r²SCAN predicts that the (0 0 1) facet of Na₁₄Li in I4/m has an E_vac − EF of 2.77 eV.

r²SCAN predicts that the (2 1 0) facet of TaCr₂ in Fd3̄m (no spin) has an E_vac − EF of 4.13 eV.